Simulation summary

- intermetallic CaAgGa in No. 62: r2SCAN meta-GGA wavelength (dip in reflectance) 740 nm, reflectance (dip in reflectance) 56 %
- intermetallic TaPt₆Zn in No. 123: r2SCAN meta-GGA wavelength (dip in reflectance) 620 nm, reflectance (dip in reflectance) 56 %
- Th₂CH₂ in No. 164: r2SCAN meta-GGA wavelength (dip in reflectance) 410 nm, reflectance (dip in reflectance) 25 %
- intermetallic Ca₂ScHfBi₄ in No. 10: r2SCAN+rVV10 wavelength (dip in reflectance) 460 nm, reflectance (dip in reflectance) 32 %
- MgTi6S12 in C2/m: r2SCAN meta-GGA wavelength (dip in reflectance) 410 nm, reflectance (dip in reflectance) 22 %
- Y5HfIr6 in Cmmm: r2SCAN meta-GGA wavelength (dip in reflectance) 470 nm, reflectance (dip in reflectance) 33 %
- CuZn4 in Cm: r2SCAN meta-GGA wavelength (dip in reflectance) 520 nm, reflectance (dip in reflectance) 59 %
- Fe4Co in C2/m: r2SCAN meta-GGA wavelength (dip in reflectance) 400 nm, reflectance (dip in reflectance) 50 %
- intermetallic Y₅IrPd₂ in No. 55: r2SCAN meta-GGA wavelength (dip in reflectance) 460 nm, reflectance (dip in reflectance) 34 %
- iridium zinc silicide (Ir₆Zn₅Si) in No. 71: r2SCAN meta-GGA wavelength (dip in reflectance) 650 nm, reflectance (dip in reflectance) 40 %
- germanium monophosphide (GeP) in No. 164: r2SCAN+rVV10 wavelength (dip in reflectance) 510 nm, reflectance (dip in reflectance) 51 %
- YPd6In in P4/mmm: r2SCAN meta-GGA wavelength (dip in reflectance) 730 nm, reflectance (dip in reflectance) 52 %